PBEsol run on B3PN2 [Imm2] finished: average distance from N to its 4 nearest neighbors = 1.631 Å